Calculated properties

We ran HSE03 on a freestanding sheet of HfSSe in P3̄m1 (1 ML) (remark: doubtful) and found that its CBM depth below vacuum is 4.85 eV.
When the (010) facet of ordered Sn₀.₂₅Ge₀.₇₅Te in Cm (6.3-Å-thick slab) is calculated with HSE, the CBM depth below vacuum is 4.20 eV.
We ran HSE06@PBE on the (010) facet of M'-type TaYO₄ (10.8-Å-thick slab) and found that its CBM depth below vacuum is 2.77 eV.
We ran revTPSS on a freestanding sheet of rhombohedral BiI₃ (1 ML) and found that its CBM depth below vacuum is 3.87 eV.
We ran GGA-PBE on the (001) facet of Al₄SiO₈ in C2/m (7.4-Å-thick slab) and found that its CBM depth below vacuum is 4.17 eV.
When a freestanding sheet of ε-GaSe (3-layer) is calculated with r²SCAN+D3(BJ), the CBM depth below vacuum is 3.83 eV. Experimentally, GaSe (phase not stated) has an electron affinity of 3.35 eV.
We ran WC on the (010) facet of Cd₄PbS₅ in C2/m (3.9-Å-thick slab) and found that its CBM depth below vacuum is 3.53 eV.
We ran vdW-DF-cx on the (112̄0) facet of SnMgAs₂ in R3m (6.5-Å-thick slab) and found that its CBM depth below vacuum is 5.03 eV.
When the (010) surface of Sb4Se3Te3 in C2/m (8.3 Å film) is calculated with HSE03, the CBM depth below vacuum is 3.92 eV.
We ran optB86b-vdW on a sheet of BiSbSe3 in R3m (2 layers) (remark: doubtful) and found that its CBM depth below vacuum is 5.21 eV.
We ran GGA-PBEsol on the (010) facet of ordered ZnS₀.₇₅Se₀.₂₅ in Cm (5.8-Å-thick slab) and found that its CBM depth below vacuum is 3.47 eV.
When a sheet of Mo2SeS3 in Cm (2 layers) is calculated with GGA-PBE (remark: doubtful), the CBM depth below vacuum is 3.87 eV.